gaseous GeCl(OH)2 (name: chlorodihydroxogermanium) was studied in CCSD(T)//ωB97X-D3(BJ) (remark: not checked against measurements), where its ionization energy without geometry relaxation equals 9.17 eV, its adiabatic ionisation potential (AIP) equals 7.92 eV, its VEA equals 2.12 eV, its adiabatic electron affinity (EA_a) equals 3.09 eV and its VDE (anion) equals 4.07 eV.

gaseous MoCl4(NCMe)2 (name: bis(acetonitrile)tetrachloromolybdenum) was studied in PBE0-D3(BJ)//ωB97X-D3(BJ) (remark: not checked against measurements), where its ionization energy without geometry relaxation equals 7.71 eV, its adiabatic ionisation potential (AIP) equals 7.32 eV, its VEA equals 2.18 eV, its adiabatic electron affinity (EA_a) equals 2.47 eV and its VDE (anion) equals 2.70 eV.

Within PBE0-D3(BJ)//ωB97X-D3(BJ), gaseous OSiMe3 (name: trimethylsiloxyl radical) (remark: not checked against measurements) is found to have an ionization energy without geometry relaxation of 9.84 eV, an adiabatic IE with rearrangement upon ionization of 6.04 eV, a VEA of 2.16 eV and a VDE (anion) of 3.15 eV.

gaseous Ir(PF3)4 (name: tetrakis(trifluorophosphine)iridium) was studied in ωB97M-V//ωB97X-D3(BJ) (remark: not checked against measurements), where its ionization energy without geometry relaxation equals 8.11 eV, its adiabatic ionisation potential (AIP) equals 6.97 eV, its VEA equals 2.89 eV, its adiabatic electron affinity (EA_a) equals 4.00 eV and its VDE (anion) equals 4.87 eV.

gaseous Ru(PhEt)(cod) (name: (1,5-cyclooctadiene)(ethylbenzene)ruthenium) was studied in PBE0-D3(BJ)//ωB97X-D3(BJ) (remark: not checked against measurements), where its ionization energy without geometry relaxation equals 6.57 eV and its adiabatic ionisation potential (AIP) equals 6.02 eV.

gaseous ReMe (name: methylrhenium) was studied in B2GP-PLYP-D3(BJ)//ωB97X-D3(BJ), where its ionization energy without geometry relaxation equals 7.15 eV.

Within r²SCAN-D4//ωB97X-D3(BJ), gaseous AlMe2(SiH3) (name: dimethyl(silyl)aluminium) (remark: not checked against measurements) is found to have an ionization energy without geometry relaxation of 8.88 eV, an adiabatic ionisation potential (AIP) of 8.14 eV, an adiabatic electron affinity (EA_a) of 0.60 eV and a VDE (anion) of 1.28 eV.

gaseous NiPr (name: isopropylnitrene) was studied in B2GP-PLYP-D3(BJ)//ωB97X-D3(BJ) (remark: not checked against measurements), where its ionization energy without geometry relaxation equals 10.30 eV, its adiabatic IE with rearrangement upon ionization equals 6.39 eV, its VEA equals 0.07 eV and its VDE (anion) equals 0.29 eV.